Computed values

| Compound | System | Method | Atomic-sphere magnetic moment of the H at t = 2.21 fs [μ_B] | Atomic-sphere magnetic moment of the H at t = 4.81 fs [μ_B] | Atomic-sphere magnetic moment of the H at t = 8.37 fs [μ_B] | Atomic-sphere magnetic moment of the H at t = 13.57 fs [μ_B] | Atomic-sphere magnetic moment of the H at t = 20.56 fs [μ_B] |
|---|---|---|---|---|---|---|---|
| initially clean W(110) with 14.2 H atoms added per nm² | recoil ejection of H from the surface, kick along the outward normal to the H atom, which has 3 H-W bonds to the surface and is outermost, 0.85 nm² cell at 0 K, one trajectory after a recoil of 3.294 eV | r²SCAN molecular dynamics | 0.00 | 0.00 | 0.00 | 0.33 | 0.36 |